Computed values

* tetragonal V5WRu4 (P4/mmm): HSE06 density of states within about 0.2 eV of the Fermi level 0.854 states/eV per atom, shear modulus (Hill average) 96.81 GPa, Young's modulus (Hill average) 260.7 GPa, elastic constant C11 418.5 GPa, elastic constant C12 178.5 GPa, elastic constant C13 241.9 GPa